Simulation summary

compound & space group & system & theory & result \\
\hline
Au3Rb2CsSb2 & R-3m, rhombohedral & - & HSE06 hybrid DFT & average volume per atom 35.4 A^3/atom \\
FeCuBa2O3S & P4/nmm, tetragonal & -2.4% biaxial strain parallel to (100) & r2SCAN meta-GGA & optical reflectivity at a wavelength of 589 nm 20.33 %; refractive index at 589 nm 2.636; 589 nm extinction coefficient 0.115; refractive index at 193 nm 2.041; 193 nm extinction coefficient 0.980 \\